We ran r²SCAN on CdAs2O6 in P-31m and found that its shear modulus is 69.5 GPa, its Young's modulus is 181 GPa, its Poisson ratio is 0.30, its density is 5.97 g/cm³, its hydrostatic bulk modulus is 140 GPa and its universal anisotropy index is 1.2.
We ran r²SCAN on high-pressure orthorhombic FeP4 and found that its shear modulus is 131 GPa, its Young's modulus is 303 GPa, its Poisson ratio is 0.16, its density is 4.24 g/cm³, its hydrostatic bulk modulus is 146 GPa and its universal anisotropy index is 0.47. In the lab, FeP4 (C2221) shows a density of 4.22 g/cm³ (orthorhombic high-pressure (p), 298 K, X-ray density).
When tetragonal Ti4CrAl3 in P4/mmm is calculated with r²SCAN, the shear modulus is 57.2 GPa, the Young's modulus is 149 GPa, the Poisson ratio is 0.30, the density is 4.32 g/cm³, the hydrostatic bulk modulus is 123 GPa and the universal anisotropy index is 2.3.
When B2 HoHg is calculated with r²SCAN, the shear modulus is 30.6 GPa, the Young's modulus is 81.1 GPa, the Poisson ratio is 0.32, the density is 12.3 g/cm³, the hydrostatic bulk modulus is 77.2 GPa and the universal anisotropy index is 0.64.